Task: estimate the r2SCAN meta-GGA result for the (001) surface plane of orthorhombic RhZn₅ (No. 71) (outermost layer 2 Zn, subsurface RhZn).
Answer: WF 4.4 eV

Q: What does r2SCAN meta-GGA give for the (112) surface plane of tetragonal EuPtAs (No. 109) (outermost layer Pt, subsurface Eu)?
A: The WF is 3.8 eV.